| Crystal | Case | Method | Remark | log10 of the Eyring rate constant per bond (s⁻¹) at 80 °C and 1 M preassociated etchant |
|---|---|---|---|---|
| aqueous reaction in which H2O2 combined with HF oxidizes the silicon–silicon bond of Si(SiH3)2(OH)-SiH3 (a molecular model of silicon) | one-step oxidation by 1 molar preassociated etchant with 3 added explicit waters | LC-ωPBE-D3(BJ)/SMD//B3LYP-D4 | this method missed its lab check; the change with temperature is unreliable | -6.9 |